Calculated properties

Q: What does r2SCAN+rVV10//rev-vdW-DF2 give for Al(N(CH3)2)Cl* → AlCl* + N(CH3)2* on the Al/Ir-terminated IrAl(110) surface (remark: this method puts whole depositions too far uphill)?
A: The energy change of the surface reaction, each species adsorbed on its own is 0.43 eV.

Q: What does r2SCAN+rVV10 give for the reaction O-H* + GaCl3 → O-GaCl2* + HCl on OH-terminated amorphous SiO2 (4.1 OH nm⁻²) (surface cell area 1.45 nm²) (remark: not checked against measurements; one patch of a glass that a learned potential made; the reference surface relaxed to a lower form; the slab has a lower form)?
A: The ΔE_rxn (separated reactants → adsorbed products) is -0.59 eV, the overall reaction energy, separated reactants to separated products is -0.20 eV and the desorption energy of the gaseous by-product is 0.40 eV.

Q: What does ωB97M-V//ωB97X-D3(BJ) give for the gas-phase dissociative ionization e⁻ + SnBr2 → SnBr + Br⁺ + 2 e⁻ (remark: not checked against measurements)?
A: The thermochemical reaction threshold ΔE(0 K) is 14.95 eV.

Q: What does transition-state theory on rev-vdW-DF2//r2SCAN+rVV10 give for the reaction Mo(PhEt)2 → C16H19Mo* + H* (by C-H scission; Mo(PhEt)2 = bis(ethylbenzene)molybdenum) at a full inhibitor layer of aniline (bound by aniline → C6H6N* + ½ H2; 2.0 per nm²), less one molecule per cell, on bare W(110) (1.48 nm² cell, gas at 10 Pa) (remark: not checked against measurements; with estimated vibrations)?
A: The activation energy of the reaction from the adsorbed state, from the local Arrhenius slope at 250 °C is 0.29 eV, the base-10 logarithm of the unimolecular rate constant from the adsorbed state in s⁻¹ at 250 °C is 10.3 and the common logarithm of the rate coefficient for the reverse process (per second) at 250 °C is 9.5.

Task: estimate the r2SCAN+rVV10//rev-vdW-DF2 result for the reaction cyclo[CCCH2CHCCCH2CH]* → CCH2CHCCCH2CHC* on Ir(111) (remark: the same calculation in rev-vdW-DF2 missed its lab check).
Answer: reaction barrier measured from the adsorbed reactant 1.25 eV

Task: estimate the PBEsol + Boltzmann transport with electron-phonon scattering result for α-WSi2 (remark: the same calculation in r2SCAN missed its lab check on Hall coefficients for a constant mean free path).
Answer: ordinary R_H (B ∥ a, B → 0, 295 K) -2.91 ×10⁻¹⁰ m³/C, low-field ordinary Hall coeff. (295 K, B ∥ c, n-type negative) 37.6 ×10⁻¹⁰ m³/C, orientation-averaged normal Hall coefficient at 295 K (low field, negative for n-type conduction) 10.6 ×10⁻¹⁰ m³/C and phonon-limited Hall mobility at 295 K from direction-averaged transport coefficients 96 cm²/Vs

Task: estimate the rev-vdW-DF2 + harmonic transition-state theory result for inward diffusion of N at the stepped Mo(321) surface (1.8 N atoms/nm², from its most stable site up to 2.15 Å deep to that 2.15 to 4.3 Å deep).
Answer: log₁₀(k/s⁻¹) at 200 °C -1.2, log₁₀(k/s⁻¹) at 300 °C 1.3 and log₁₀(k/s⁻¹) at 400 °C 3.0

Task: estimate the r2SCAN+rVV10 result for rutile TiO2 with 2 Al for Ti and 1 O vacancy in 8 formula units (lowest arrangement found, (101) film at -2% biaxial strain, space group P1, the ideal rutile cell's axes) (remark: not checked against measurements; undoped rutile TiO2 comes out much too soft; includes local shifts around the defects).
Answer: average polar shift of Ti in the a direction 0.027 Å, average b-axis polar displacement of titanium atoms 0.028 Å, mean Ti polar displacement along the c axis 0.043 Å and ionic polarization calculated from formal charges 10.3 μC/cm2

Q: What does dielectric-dependent r2SCAN hybrid on r2SCAN geometries give for the perfect screw dislocation in BN (space group F-43m) (Burgers vector 1/2⟨110⟩, line along ⟨110⟩, lowest core structure found, dipole array with cores 13 Å apart) (remark: the same calculation in HSE06 missed its lab check)?
A: The highest occupied level relative to the bulk VBM (bulk band gap 6.68 eV) is 1.71 eV and the lowest unoccupied state above the bulk valence band maximum, for a bulk band gap of 6.68 eV is 5.37 eV.

Task: estimate the r2SCAN+rVV10 result for the reaction [C5H4N]* + MoCl5 → Cl* + [C5H4N]MoCl4* at a full inhibitor layer of pyridine (bound by pyridine → C5H4N* + ½ H2; 4.5 per nm²) on pristine TiN(100) (surface cell area 1.78 nm²) (remark: not checked against measurements; a structure isn't fully relaxed; from a constrained structure, not a true saddle; its electronic state is in doubt; the adsorbed precursor is ionized, so this holds only at about one per cell).
Answer: surface reaction barrier starting from the adsorbed state 3.64 eV

Task: estimate the r2SCAN+rVV10 result for the reaction Si-H + H2O → Si-OH + H2 of one molecule with one Si-H bond in a-SiCN:H with 21 at.% H (modeled as Si46N32C26H28) (at one 1.49 Å bond picked as typical, with the attacked Si bonded to 1 H, 1 N and 2 C, and the leaving H to 1 Si, at the transition state) (remark: the glass is a bond-switching model).
Answer: imaginary wavenumber ν̃‡ with the spectator glass atoms fixed 1026 cm^-1, separation between the Si under attack and the departing H 1.80 Å, r(Si_attacked–O_molecule) 1.88 Å, distance between the O of the molecule and the transferred H 1.12 Å and distance between the leaving H and the transferred H 1.15 Å

Q: What does DFT-HSE06 give for oxygen vacancy defect in an amorphous Ta2O5 capacitor with top and bottom TiN(001) electrodes and 5.2 more oxygen atoms per nm² (2.0 Å from the terminating plane of the electrode at interface 1, local bonding 1 Ta + 1 Ti, density per area 8.6×10¹³ cm⁻²) (remark: one site in one model)?
A: The electron transfer to the electrode from the defect (QTAIM/Bader), number of electrons is 0.82.

Task: estimate the r2SCAN with spin–orbit coupling + Boltzmann transport with a constant mean free path result for SrPdAs (space group P63/mmc) (r2SCAN structure) (remark: the same calculation in r2SCAN missed its lab check; so anisotropic that a polycrystal's value can lie far from the mean).
Answer: apparent charge-carrier density from the modulus of the mean Hall constant at 295 K 0.813 ×10²² cm⁻³ and Hall mobility per nanometre of carrier mean free path (T = 295 K) 4.60 cm²/Vs

Task: estimate the scalar-relativistic r2SCAN result for the Ga + Hf system (two neutral atoms in free space) (stationary Ga atom bombarded by Hf at the stated lab energy, classical treatment, repulsive wall only, lowest state found) (remark: not checked against measurements).
Answer: nuclear stopping cross section at 356 eV 642 eV Å², nuclear stopping cross section at 1068 eV 1230 eV Å², nuclear stopping cross section at 3560 eV 2330 eV Å² and nuclear stopping cross section at 10680 eV 3930 eV Å²

Q: What does optB88-vdW//r2SCAN+rVV10 give for the reaction O-H* + AlMe2(OiPr) → O-AlMe(OiPr)* + CH4 (AlMe2(OiPr) = isopropoxodimethylaluminium) at a full inhibitor layer of acetylacetone (enol) (bound by Hacac + OH* → C5H7O2* + H2O; 3.6 per nm²), less one molecule per cell, on OH-terminated amorphous Al2O3 (7.2 OH nm⁻²) (surface cell area 1.11 nm²) (remark: not checked against measurements; one patch of a glass that a learned potential made; the slab has a lower form)?
A: The ΔE_TS (vs. separated reactants) is -0.45 eV, the surface reaction barrier starting from the adsorbed state is 0.98 eV, the transition-state destabilization by the inhibitor (positive if raised), inhibited minus uninhibited surface at their respective best sites is 1.37 eV, the ΔE_rxn (separated reactants → adsorbed products) is -1.60 eV and the overall reaction energy, separated reactants to separated products is -1.58 eV.

Task: estimate the ωB97M-V/SMD//B3LYP-D4 with 12 explicit outer waters result for aqueous [SbOCl2(OH)3]²⁻ (octahedral, singlet).
Answer: intrinsic atomic orbital charge summed over the explicit outer waters -0.53 e

Task: estimate the LDA on rescaled PBEsol geometries result for the step along [1-10] on the (110) surface of MoSi2 (C11b structure, unreconstructed, one layer high, from the vicinal (2 2 -1) surface with terraces 15.6 Å wide, lowest-energy edge termination in PBEsol at midway chemical potentials, whose least coordinated atom is Si with 5 neighbours, with 1 more Si atom per period than the crystal and its terraces would have) (remark: the same calculation in r2SCAN+rVV10 missed its lab check).
Answer: E_step per period (μ halfway between the pure-element limits) 162 meV, E_step per unit length (μ midway between the pure-element limits) 36.1 meV/Å, step energy per repeat unit under Mo-rich conditions (Δμ_Mo = 0 relative to elemental Mo) 598 meV and step energy per repeat unit under Si-rich conditions (Δμ_Si = 0 relative to elemental Si) -274 meV

Q: What does r2SCAN+rVV10 give for the reaction SiH3* + H* → SiH2* + H2(g) (elimination from an adsorbed fragment; the group's H leaves with the other site's H) at the two atoms of one dimer (Si-SiH3 and Si-H) on otherwise H-terminated Si(001)-(2×1) (2.36 nm² supercell) (remark: not checked against measurements)?
A: The reaction energy to separated products at the most favorable site found is 1.35 eV.

Task: estimate the ωB97M-V//ωB97X-D3(BJ) result for the gas-phase reaction SiH(SiH3)2⁻ → SiH3SiH⁻ + SiH3 (remark: not checked against measurements).
Answer: energy of dissociation at 0 K 3.17 eV

Q: What does r2SCAN+rVV10//rev-vdW-DF2 give for the reaction Al(N(CH3)2)2* + CuI* → Al(N(CH3)2)2I* + Cu* on Al-terminated θ-CuAl2(001) (remark: the same calculation in rev-vdW-DF2 missed its lab check)?
A: The barrier height from the separately adsorbed reactants is 0.52 eV.

Task: estimate the r2SCAN+rVV10 result for aniline adsorbed on fluorinated wurtzite ZnO(10-10), with 11.9 F per nm² (coverage 0.75 × 10¹⁴ cm⁻², molecular state) (remark: the surface is metastable, as it has a lower form; a bond of the surface opens).
Answer: substrate deformation energy E_def,sub 0.89 eV, adsorbate deformation energy 0.10 eV, interaction term of the adsorption energy, with adsorbate and surface in their deformed geometries -2.32 eV and nonlocal correlation contribution to the adsorption energy (dispersion) -0.29 eV

Q: What does r2SCAN+rVV10//rev-vdW-DF2 give for the dissociation of adsorbed OC(O)C(O)CC(O)O into adsorbed OC(O)CC(O)CO and O on Cu(111) (remark: not checked against measurements)?
A: The energy change of the surface reaction, each species adsorbed on its own is 1.04 eV.

Task: estimate the RPBE on r2SCAN+rVV10 geometries result for a (001)-oriented SrRuO3/P4mm-BaTiO3/SrRuO3 heterostructure with RuO2-terminated electrodes under short-circuit boundary conditions (17 cation planes thick, ending in BaO, cubic perovskite SrRuO3 strained to fit the film, abrupt single-domain model, with Pb in place of all the outermost cations at its top interface, at the bottom electrode) (remark: the same calculation in r2SCAN+rVV10 missed its lab check; sensitive to spin; a band edge may be pinned at the Fermi level; a band edge is near the Fermi level in r2SCAN+rVV10, so carriers may spill into the film; includes any change in the interface's bonding).
Answer: ferroelectric modulation of the electron barrier height (polarisation away from minus towards the electrode) 0.77 eV

Task: estimate the optB88-vdW//rev-vdW-DF2 result for an additional CH3C on Rh(111) already covered with 6.0 CH3C/nm² (supercell area of 1.01 nm²) (remark: the same calculation in rev-vdW-DF2 missed its lab check on clean surfaces).
Answer: formation energy referenced to gas-phase CH4 and H2 1.24 eV and shift in adsorption energy vs. the clean surface (positive if weaker) 0.35 eV

Q: What does r2SCAN with HSE06 band edges give for a vanadium dopant on a Mg site in MgO (space group Fm-3m) (remark: less sure for a partly filled d or f shell; an unsure finite-size correction; the host's gap may be too narrow; this method missed its lab check)?
A: The (3+/2+) CTL above the VBM is 1.01 eV and the (3+/2+) CTL below the CBM is 5.53 eV.

Task: estimate the DFT-HSE06 result for interstitial O in InGaZnO4 (space group P2/m) (Ga and Zn ordered in rows, charge -1, spin 1/2, about Cs symmetry, nucleus: O with 1 Ga at 1.92 Å, 2 Zn at 1.95 to 1.96 Å and 1 O at 2.08 Å, part of the defect and with the most spin) (remark: this charge is never the stable one; the state is in doubt).
Answer: site-projected net spin of p character (PAW sphere) 0.427 electrons

Task: estimate the RPBE result for Cl replacing Sc at the coincidence heterointerface of Al3Sc(111) and the Ti-terminated (111) face of TiN (solute coverage 1 atom per 0.87 nm², 1:4 coincidence cell, 0° rotation, TiN strained -3.4% and -3.4%) (remark: the same calculation in r2SCAN missed its lab check; an idealized interface, with no sites tried inside the TiN; the conductor would break within itself first).
Answer: Rice-Wang change in work of separation per solute atom, solute on the TiN fracture surface (negative if embrittling) -2.15 eV

Task: estimate the B2GP-PLYP-D3(BJ)//ωB97X-D3(BJ) result for the gas-phase dissociative ionization e⁻ + AlH2(OiPr) → AlH2⁺ + OiPr + 2 e⁻ (remark: not checked against measurements).
Answer: thermochemical reaction threshold ΔE(0 K) 12.10 eV

Task: estimate the DFT-r2SCAN result for interstitial W in Mo2C (space group Pbcn) (remark: not checked against measurements; it pushes an atom of Mo off its site).
Answer: dissolution energy of W, referenced to bulk W 6.04 eV

Task: estimate the HISS result for F on O's site in amorphous In-Ga-Zn oxide (In:Ga:Zn = 3:1:1) (at an O site originally bonded to In at 2.06 Å, In at 2.06 Å, In at 2.17 Å) (remark: a learned potential made the glass; not checked against measurements; one site in one model).
Answer: ΔE_rxn of O vacancy filling (½F2 reference, charge 0 → +1, E_F = E_C, negative when favored) -4.11 eV and ΔE_rxn of O vacancy filling (½F2 reference, charge +2 → +1, E_F = E_C, negative when favored) -5.19 eV

Q: What does CCSD(T)//ωB97X-D3(BJ) give for the dissociative attachment process e + GaHCl2 → Cl⁻ + GaHCl in the gas phase (remark: not checked against measurements)?
A: The thermochemical reaction threshold ΔE(0 K) is 0.83 eV.

Q: What does rev-vdW-DF2//r2SCAN+rVV10 give for AlCl3 adsorbed on graphite(0001) (coverage 0.77 per nm², intact) (remark: not checked against measurements; counts from the monomer, though the vapour can be largely dimers)?
A: The adsorption energy, defined as E(adsorbate/surface) − E(surface) − E(free adsorbate) is -0.52 eV.